Calculated properties

Sr11Gd3In3As12 (R3)
functional: PBE+U
enthalpy of formation: -1.03 eV per atom